Simulation summary

AgNaO (P4/mmm, #123) was studied in GGA-PBEsol (remark: without LO-TO splitting), where its highest-frequency Γ mode without LO–TO splitting equals 592 cm⁻¹. Na<sub>4</sub>Li<sub>2</sub>Co<sub>3</sub>O<sub>6</sub> (C2/c, #15) was studied in PBE+U, where its length of lattice vector a equals 11.69 Å, its unit-cell parameter b equals 12.27 Å, its c lattice constant equals 6.064 Å and its β (conventional cell) equals 119.9 °. ordered W<sub>0.5</sub>Mo<sub>0.5</sub>O<sub>3</sub> (P4cc, #103) (+1.5% [001] uniaxial strain) was studied in HSE06@PBE, where its calculated smallest direct gap equals 2.477 eV. Experiment gives unstrained SnO2 (rutile, P42/mnm) a highest zone-centre phonon of 782 cm⁻¹ (single crystal, B2g, Raman active). Within GGA-PBEsol, tetragonal rutile SnO<sub>2</sub> (+1% [001] uniaxial strain) (remark: without LO-TO splitting) is found to have a highest-frequency Γ mode without LO–TO splitting of 731 cm⁻¹. In the lab, BaTiO3 (P4mm) shows a band gap of 3.2 eV (undoped). tetragonal perovskite BaTiO<sub>3</sub> (biaxial ε<sub>∥</sub> = -0.75%, (001) plane) was studied in HSE, where its calculated electronic band gap equals 3.4 eV. Within SCAN, Ni<sub>6</sub>Al<sub>2</sub>BiSb (Pmm2, #25) is found to have a DOS near E<sub>F</sub> (about ±0.2 eV) of 0.518 states/eV per atom. Sn<sub>3</sub>PO<sub>4</sub>F<sub>3</sub> (R3, #146) was studied in vdW-DF-cx, where its E<sub>f</sub> equals -2.1 eV per atom. HfZrN (Pm, #6) was studied in r²SCAN, where its length of lattice vector a equals 5.390 Å, its unit-cell parameter b equals 3.269 Å, its c lattice constant equals 10.69 Å, its calculated density equals 10.00 g cm⁻³, its average nearest-neighbor distance ⟨d<sub>NN</sub>⟩ equals 2.237 Å and its β (conventional cell) equals 90.60 °. Within GGA-PBEsol, Al<sub>3</sub>SbAs<sub>2</sub> (P3m1, #156) (remark: doubtful) is found to have an electron effective mass of 0.10 m_0. ordered GeS<sub>0.8</sub>Se<sub>1.2</sub> (P-3m1, #164) (biaxial ε<sub>∥</sub> = +2.4%, (0001) plane) was studied in rev-vdW-DF2, where its volume equals 22 A^3/atom. Within WC, Li8PbO6 (R-3) (+1.6% uniaxial strain along [0001]) is found to have a calculated electronic band gap of 2.4 eV. Au4PbBi (F-43m) (+1.6% biaxial strain in the (001) plane, other dimensions held) was studied in GGA-PBEsol, where its DOS near E<sub>F</sub> (about ±0.2 eV) equals 0.379 states/eV per atom. Within SCAN, Ta2NbVO10 (Pm) is found to have a calculated smallest direct gap of 1.873 eV. Within rev-vdW-DF2, hexagonal Ge2Sb2Te5 (P-3m1) (+0.5% uniaxial strain along [1-100]) is found to have an energy relative to the unstrained structure of 0.141 meV per atom and a uniaxial stress (+ tensile, − compressive) of 0.313 GPa. Within GGA-PBEsol, a nanosheet of InSbSTe<sub>2</sub> is found to have a calculated electronic band gap of 0.4 eV. HfVSi<sub>4</sub> (Amm2, #38) was studied in PET-OMat-S (machine-learned potential), where its volume equals 15 A^3/atom.